DFT results

When one CO2 molecule in amorphous-phase As2Se3 is calculated with PBE0-D3(BJ) on r²SCAN+rVV10 geometries (remark: not checked against measurements; a learned potential made the glass; in some cells a lower path may be missing, or the top is approximate, as no saddle converged), the overall permeation barrier along the optimal minimum-energy path (MEP) through the glass, referenced to the isolated gas species (5-cell median) is 0.82 eV and the migration barrier from the lowest-energy site to the highest saddle point on the most favorable path through the glass, median across 5 simulation cells is 1.03 eV.
We ran PBE0-D3(BJ) on r²SCAN+rVV10 geometries on one CO molecule in a-SiC:H with 42 at.% H (modeled as Si40C44H60) (at one cell's bottleneck, in a ring of 9 Si and 9 C atoms, centred 1.61 Å from the nearest atom of the undisturbed glass, closest contact C to H 1.85 Å) (remark: not checked against measurements; the glass is a bond-switching model; for the intact gas, which may also react with the glass) and found that its activation energy of permeability (peak of the lowest-barrier path across the glass, gas-phase reference) is 1.65 eV and its diffusion activation energy ED (maximum along the most favourable pathway through the glass, measured from the most stable site) is 2.02 eV.
When one triplet O2 molecule in amorphous-phase Ga2O3 (at one cell's bottleneck, in a ring of 6 Ga and 6 O atoms, centred 1.56 Å from the nearest atom of the undisturbed glass, closest contact O to O 2.32 Å) is calculated with r²SCAN on r²SCAN+rVV10 geometries (remark: not checked against measurements; a learned potential made the glass; bonds of the glass change; the search can miss sites where the gas takes an electron or reacts), the activation energy of permeability (peak of the lowest-barrier path across the glass, gas-phase reference) is 3.34 eV and the diffusion activation energy ED (maximum along the most favourable pathway through the glass, measured from the most stable site) is 2.43 eV.
We ran rev-vdW-DF2 on r²SCAN+rVV10 geometries on one Kr atom in amorphous-phase MgAl2O4 (remark: not checked against measurements; a learned potential made the glass; in some cells a lower path may be missing, or the top is approximate, as no saddle converged) and found that its overall permeation barrier along the optimal minimum-energy path (MEP) through the glass, referenced to the isolated gas species (5-cell median) is 5.78 eV and its migration barrier from the lowest-energy site to the highest saddle point on the most favorable path through the glass, median across 5 simulation cells is 4.08 eV.
We ran PBE0-D3(BJ) on r²SCAN+rVV10 geometries on one triplet O2 molecule in amorphous-phase Nb2O5 (at one cell's bottleneck, in a ring of 5 Nb and 5 O atoms, centred 2.16 Å from the nearest atom of the undisturbed glass, closest contact O to O 2.47 Å) (remark: not checked against measurements; a learned potential made the glass; the search can miss sites where the gas takes an electron or reacts) and found that its activation energy of permeability (peak of the lowest-barrier path across the glass, gas-phase reference) is 1.60 eV and its diffusion activation energy ED (maximum along the most favourable pathway through the glass, measured from the most stable site) is 1.58 eV.
We ran r²SCAN+rVV10 on one H2 molecule in amorphous-phase HfAl2O5 (remark: not checked against measurements; a learned potential made the glass; for the intact gas, which may also react with the glass; may be too low, as a cell with no path isn't counted; in some cells one of the path's saddles is unconfirmed, so the barrier may be too low) and found that its overall permeation barrier along the optimal minimum-energy path (MEP) through the glass, referenced to the isolated gas species (4-cell median) is 1.65 eV, its activation energy for permeation with ZPE correction (peak of the most favourable route through the glass, measured from the free gas, median across 4 cells) is 1.83 eV, its migration barrier from the lowest-energy site to the highest saddle point on the most favorable path through the glass, median across 4 simulation cells is 1.41 eV and its ZPE-corrected diffusion barrier (highest point on the lowest-barrier path through the glass, relative to the most stable site, median of 4 cells) is 1.45 eV.
When one Ar atom in amorphous-phase Ta3N5 is calculated with PBE0-D3(BJ) on r²SCAN+rVV10 geometries (remark: not checked against measurements; a learned potential made the glass; in some cells a lower path may be missing, or what the saddle joins is unconfirmed, or the barrier is only a lower bound for its path), the overall permeation barrier along the optimal minimum-energy path (MEP) through the glass, referenced to the isolated gas species (5-cell median) is 5.53 eV.
When one Ar atom in amorphous-phase CaMgSi2O6 (at one cell's bottleneck, in a ring of 2 Mg, 4 Si and 6 O atoms, centred 1.27 Å from the nearest atom of the undisturbed glass, closest contact Ar to O 2.69 Å) is calculated with r²SCAN+rVV10 (remark: not checked against measurements; a learned potential made the glass; bonds of the glass change; the top is approximate, as no saddle converged), the activation energy of permeability (peak of the lowest-barrier path across the glass, gas-phase reference) is 2.20 eV, the diffusion activation energy ED (maximum along the most favourable pathway through the glass, measured from the most stable site) is 1.91 eV and the ΔE_ZPE for the barrier to permeation is 0.03 eV.
We ran r²SCAN on r²SCAN+rVV10 geometries on one Ne atom in amorphous TiSi2O6 (at one cell's bottleneck, in a ring of 3 Ti, 4 Si and 7 O atoms, centred 2.22 Å from the nearest atom of the undisturbed glass, closest contact Ne to O 2.40 Å) (remark: not checked against measurements; a learned potential made the glass) and found that its activation energy of permeability (peak of the lowest-barrier path across the glass, gas-phase reference) is 0.51 eV.
We ran r²SCAN+rVV10 on one H2 molecule in amorphous-phase ZnSnO3 (at one cell's bottleneck, centred 1.52 Å from the nearest atom of the undisturbed glass, closest contact H to O 1.85 Å) (remark: not checked against measurements; a learned potential made the glass; bonds of the glass change; for the intact gas, which may also react with the glass; one of the path's saddles is unconfirmed, so the barrier may be too low; a lower path may be missing) and found that its activation energy of permeability (peak of the lowest-barrier path across the glass, gas-phase reference) is 1.66 eV, its diffusion activation energy ED (maximum along the most favourable pathway through the glass, measured from the most stable site) is 1.56 eV and its ΔE_ZPE for the barrier to permeation is 0.19 eV.
We ran r²SCAN+rVV10 on one Ne atom in amorphous-phase InGaZnO4 (at one cell's bottleneck, in a ring of 2 Ga, 1 In, 2 Zn and 5 O atoms, centred 0.91 Å from the nearest atom of the undisturbed glass, closest contact Ne to Zn 2.15 Å) (remark: not checked against measurements; a learned potential made the glass; bonds of the glass change; the top is approximate, as no saddle converged) and found that its activation energy of permeability (peak of the lowest-barrier path across the glass, gas-phase reference) is 2.10 eV, its diffusion activation energy ED (maximum along the most favourable pathway through the glass, measured from the most stable site) is 1.63 eV and its ΔE_ZPE for the barrier to permeation is 0.03 eV.
We ran rev-vdW-DF2 on r²SCAN+rVV10 geometries on one triplet O2 molecule in amorphous-phase SnO2 (at one cell's bottleneck, centred 1.37 Å from the nearest atom of the undisturbed glass, closest contact O to Sn 2.18 Å) (remark: not checked against measurements; a learned potential made the glass; bonds of the glass change; the search can miss sites where the gas takes an electron or reacts; what the saddle joins is unconfirmed; the barrier is only a lower bound for its path; the gas is partly an ion, which semilocal DFT favours; some of the gas's spin passes to the glass; a lower path may be missing) and found that its activation energy of permeability (peak of the lowest-barrier path across the glass, gas-phase reference) is 4.51 eV and its diffusion activation energy ED (maximum along the most favourable pathway through the glass, measured from the most stable site) is 2.69 eV.
We ran r²SCAN on r²SCAN+rVV10 geometries on one H2 molecule in amorphous Y2Si2O7 (at one cell's bottleneck, in a ring of 3 Y, 2 Si and 5 O atoms, centred 1.8 Å from the nearest atom of the undisturbed glass, closest contact H to O 1.93 Å) (remark: not checked against measurements; a learned potential made the glass; bonds of the glass change) and found that its activation energy of permeability (peak of the lowest-barrier path across the glass, gas-phase reference) is 1.53 eV and its diffusion activation energy ED (maximum along the most favourable pathway through the glass, measured from the most stable site) is 1.50 eV.
We ran r²SCAN on r²SCAN+rVV10 geometries on one Ne atom in amorphous-phase Zr2Al2O7 (remark: not checked against measurements; a learned potential made the glass; in some cells counted from a lower form of the glass) and found that its overall permeation barrier along the optimal minimum-energy path (MEP) through the glass, referenced to the isolated gas species (5-cell median) is 2.98 eV and its migration barrier from the lowest-energy site to the highest saddle point on the most favorable path through the glass, median across 5 simulation cells is 2.46 eV.
When one H2 molecule in amorphous-phase Sc2O3 is calculated with PBE0-D3(BJ) on r²SCAN+rVV10 geometries (remark: not checked against measurements; a learned potential made the glass; for the intact gas, which may also react with the glass; in some cells the top is approximate, as no saddle converged, or a lower path may be missing), the overall permeation barrier along the optimal minimum-energy path (MEP) through the glass, referenced to the isolated gas species (5-cell median) is 1.83 eV and the migration barrier from the lowest-energy site to the highest saddle point on the most favorable path through the glass, median across 5 simulation cells is 1.39 eV.
When one triplet O2 molecule in amorphous Al2O3 (at one cell's bottleneck, in a ring of 5 Al and 5 O atoms, centred 1.92 Å from the nearest atom of the undisturbed glass, closest contact O to Al 2.14 Å) is calculated with r²SCAN on r²SCAN+rVV10 geometries (remark: not checked against measurements; a learned potential made the glass; the search can miss sites where the gas takes an electron or reacts; for the intact gas, which may also react with the glass; the gas is partly an ion, which semilocal DFT favours; some of the gas's spin passes to the glass; a lower path may be missing), the activation energy of permeability (peak of the lowest-barrier path across the glass, gas-phase reference) is 4.12 eV and the diffusion activation energy ED (maximum along the most favourable pathway through the glass, measured from the most stable site) is 3.37 eV.